Calculated properties

Q: What does HSEsol give for rhombohedral La2 N1 P1 (R-3m)?
A: The crystal density is 6.05 g/cc and the formation energy with respect to competing phases is 133 meV per atom.

In the lab, TlVO3 (Pbcm) shows a density of 6.09 g/cm³ (290 K).
Task: estimate the r²SCAN+U+rVV10 result for TlVO3 (P21/m).
Answer: crystal density 6.44 g/cc and formation energy with respect to competing phases 12 meV per atom